Computed values

| crystal | space group | system | functional | remark | a_iso(²⁷Al) [MHz] | ²⁷Al dipolar hyperfine coupling b (A∥ = a_iso + 2b) [MHz] |
|---|---|---|---|---|---|---|
| wurtzite AlN | P63mc | interstitial N next to interstitial N, charge -1, spin 1/2, about C1 symmetry, nucleus: Al with 4 N at 1.80 to 1.86 Å, 2.58 Å from the atom with the most spin | HSE06 | the isotropic part lacks core polarization | 27.3 | 2.85 |